First-principles data

[r²SCAN] RbHS (R3m), (11-20) face, t_film = 10.3 Å: computed smallest direct gap = 3.553 eV
[HSE] In2HgTe2 (P-1), neutral interstitial tellurium, 30-atom cell, μi = μi(pure element) (remark: doubtful: it includes the strain energy of another functional's geometry): formation energy = 0.3 eV
[HSE] HfZrO4 (I4_1md), antimony on the hafnium site, 1 out of 4: computed widest gap in the density of states around EF = 2.704 eV, computed energy separation between the highest filled and lowest empty states = 1.032 eV, total spin moment ms of the cell = 1 μB, largest atomic spin magnetic moment = 0.206 μB
[HISS] B2 VRu (Pm-3m), hafnium on the ruthenium site, doped with 6.25% hafnium: average DOS within approximately ±0.4 eV of the Fermi level = 0.599 states/eV per atom
[r²SCAN] rhombohedral BiFeO3, tellurium on the bismuth site, 1 out of 6 (remark: doubtful): total spin moment ms of the cell = 0.288 μB, largest atomic spin magnetic moment = 3.878 μB
[r²SCAN] Zr4AuC2As (P-6m2), molybdenum on the zirconium site (site 2 of 2), 1 out of 16: substitutional energy = 1.6 eV
[HSE] LiSc2BiO6 (R3): computed widest gap in the density of states around EF = 3.731 eV, computed energy separation between the highest filled and lowest empty states = 3.731 eV
[GGA-PBEsol] InAsF6 (R-3), (11-20) face, t_film = 3.8 Å: computed band gap Eg = 4.1 eV
[HSE] WTe2, selenium on the tellurium site in a sheet, doped with 12.5% selenium: thickness between the outermost atoms = 3.661 angstrom, mean dopant-site bond length (CN = 3) = 2.534 angstrom, ΔA_atom/A_atom = -1.730 %
[GGA-PBEsol] TaMoFe4 (F-43m): lattice parameter a = 6.624 angstrom
[r²SCAN] KNa2AsI6 (R3), neutral potassium-on-sodium antisite (site 2 of 2), 40-atom cell, μi = μi(pure element): formation energy = -0.4 eV
[PET-OMat-S (machine-learned potential)] Hf3Zr2VN6 (P4mm), neutral Hf vacancy (site 3 of 3), 48-atom cell, from the pure elements (remark: not the ground state): formation energy = 3.0 eV
[MS0] In8N5P3 (Pm), neutral H interstitial, 32-atom cell, from the pure elements (remark: doubtful: it includes the strain energy of another functional's geometry): formation energy = 0.3 eV
[r²SCAN] Ti2Al5 (I4/mmm), neutral vacancy on the titanium sublattice, Ti-rich case, periodic cell with 35 atoms: formation energy = 2.1 eV
[r2SCAN+SOC] YIrAsO (P4/nmm): average DOS within approximately ±0.4 eV of the Fermi level = 0.290 states/eV per atom
[optB88-vdW] Hf4SSe3Te4 (Pm), tantalum on the hafnium site (site 3 of 4), 1 out of 8 (remark: doubtful: it includes the strain energy of another functional's geometry): substitutional energy = 2.1 eV
[MS-B86bl] NbW2MoS8 (Pmm2), neutral vacancy on the tungsten sublattice (site 1 of 2), 24-atom cell, μi = μi(pure element) (remark: doubtful: it includes the strain energy of another functional's geometry): formation energy = 6.3 eV
[TASK] SnZrCl6 (R-3), neutral vacancy on the zirconium sublattice, 32-site supercell: largest atomic spin magnetic moment = 0.301 μB
[r²SCAN] NiHgF6 (R-3), cadmium on the mercury site, 1 out of 4 (remark: doubtful): substitutional energy = -2.6 eV
[SG4] Ti2WMoSe8 (Imm2), Pb substituting for Ti, 1 in 4 (remark: doubtful: it includes the strain energy of another functional's geometry): substitutional energy = 4.3 eV
[vdW-DF2] CaAg4Al6 (P-6m2), copper on the silver site (9-fold site), 1 out of 12: substitutional energy = -0.7 eV
[OFR2] Au7Ag3Sn2 (P2/m): average DOS within approximately ±0.4 eV of the Fermi level = 0.362 states/eV per atom
[SOGGA] Hf5Te4 (I4/m): average DOS within approximately ±0.4 eV of the Fermi level = 0.535 states/eV per atom
[r²SCAN] Zr6AlAs2 (P-62m): lattice parameter a = 7.370 angstrom, c = 3.899 angstrom, density = 6.556 g cm⁻³, average distance from each atom to its closest neighbor = 2.809 angstrom, Zr–neighbour distance averaged over the 11 closest atoms = 3.088 angstrom